- HfTa3C4 [R-3m], (01-18) surface: r2SCAN work function φ 3.42 eV
- Ti7W8 [P42/mnm], (110) surface: r2SCAN work function φ 4.13 eV
- PdCu$_{5}$Al$_{2}$ [P4/mmm], (110) face: r2SCAN work function φ 4.78 eV
- LiAcBi [P-6m2], (11-22) surface: r2SCAN+rVV10 work function φ 2.94 eV
- Sc3TaRu4 [I4/mmm], (104) surface: r2SCAN work function φ 3.65 eV
- rutile-type IrO$_{2}$, (110) face: r2SCAN work function φ 6.02 eV
- SrAu$_{2}$Sb$_{2}$ [P2$_{1}$/m], (111) face: r2SCAN+rVV10 work function φ 4.28 eV
- SrPdIn$_{2}$ [Cmcm], (112) face: r2SCAN work function φ 3.54 eV
- HfGe$_{2}$ [P6$_{2}$22], (10-11) face: r2SCAN work function φ 4.42 eV
- Sc$_{4}$ZnAl$_{3}$ [R-3m], (01-15) face: r2SCAN work function φ 3.76 eV
- Ca$_{2}$Pt$_{7}$InP$_{3}$ [I-4m2], (116) face: r2SCAN work function φ 4.38 eV
- Zr2MoSi2 [P4/mbm], (211) surface: r2SCAN work function φ 4.13 eV
- BaPdGa$_{6}$ [P4/mmm], (201) face: r2SCAN work function φ 3.39 eV
- NbNiGe$_{2}$ [P4/nmm], (113) face: r2SCAN work function φ 4.53 eV
- Sc$_{3}$TaN$_{4}$ [P2/c], (121) face: r2SCAN work function φ 2.11 eV
- Mg3Au2 [I4/mmm], (110) surface: r2SCAN work function φ 4.08 eV
- Hf2NiGa3 [R-3m], (11-20) surface: r2SCAN work function φ 4.33 eV
- MoB$_{3}$ [R-3m], (10-11) face: r2SCAN work function φ 5.86 eV
- W2AlB2 [Cmmm], (130) surface: r2SCAN work function φ 4.86 eV
- Y$_{12}$Ni$_{6}$Cd [Im-3], (100) face: r2SCAN work function φ 3.10 eV
- HfPt$_{8}$ [I4/mmm], (211) face: r2SCAN+rVV10 work function φ 5.10 eV
- LaYMn$_{4}$Si$_{4}$ [P4/mmm], (104) face: r2SCAN work function φ 3.62 eV
- Nb$_{2}$NiSi$_{2}$ [P4/mbm], (100) face, no spin: r2SCAN work function φ 4.25 eV
- OsGe$_{2}$ [C2/m], (110) face: r2SCAN work function φ 4.78 eV
- Nb$_{5}$InC$_{2}$ [Immm], (011) face: r2SCAN work function φ 3.81 eV
- Sc$_{4}$Zn$_{3}$Ga [R-3m], (11-20) face: r2SCAN work function φ 3.95 eV
- ErMn2Si2 [I4/mmm], (001) surface: r2SCAN work function φ 3.03 eV
- Ti2GeH [I4/mcm], (101) surface: r2SCAN work function φ 3.63 eV
- Fe2CoSn3 [Cmmm], (001) surface: r2SCAN work function φ 4.64 eV
- Hf$_{2}$Ta$_{2}$Rh [I4/mmm], (110) face: r2SCAN work function φ 4.36 eV
- D023-ZrGa$_{3}$, (114) face: r2SCAN+rVV10 work function φ 4.24 eV
- Sc$_{5}$SbTe$_{5}$ [C2/m], (101) face: r2SCAN work function φ 3.82 eV